Calculated properties

* surface-hydroxylated bixbyite-structured In₂O₃(111) bearing 3.4 bridge-bonded OH per nm², surface In atom (bonded to 5 O, and to N of the adsorbate; 1.6 Å below the adsorbate-free surface's top heavy atom) beside the adsorbed product of the step O-H* + ZrCp(NMe2)3 → O-Zr(C5H5)(NMe2)2* + HNMe2, 0.56 nm⁻² coverage: PBEsol ΔSCF on r²SCAN+rVV10 geometries (remark: its lab check passed, but had no case like this; its calibration, in a metal, may not carry over; the product may have lower forms) In 3d5/2 core-level binding energy (CLBE, from the surface's pre-adsorption vacuum level, aligned to one measured peak) 448.35 eV
* bare InP(110), surface In atom (bonded to 3 P, and to Si of the adsorbate; 0.2 Å below the adsorbate-free surface's top heavy atom) beside the adsorbed product of the step Si2Cl6 → SiCl3* + SiCl3* (SiCl3 = trichlorosilyl), coverage 0.68 per nm²: r²SCAN ΔSCF on r²SCAN+rVV10 geometries (remark: its lab check passed, but had no case like this; its calibration, in a metal, may not carry over; the product may have lower forms) In 3d5/2 core-level binding energy (CLBE, from the surface's pre-adsorption vacuum level, aligned to one measured peak) 449.29 eV